{"compound": "Ba4FeRuO8", "space_group": "Cmmm", "system": "at 300 K", "method": "r2SCAN+U", "percentage ratio of third-order to harmonic forces under classical thermal sampling": 16, "percentage contribution of four-phonon processes to the scattering of heat-carrying phonons": 5, "tunnelling contribution as a percentage of thermal conductivity": 6}
{"compound": "Cu2SiS3", "space_group": "No. 36", "system": "600 K", "method": "r2SCAN", "percentage ratio of third-order to harmonic forces under classical thermal sampling": 28, "percentage contribution of four-phonon processes to the scattering of heat-carrying phonons": 24, "tunnelling contribution as a percentage of thermal conductivity": 7}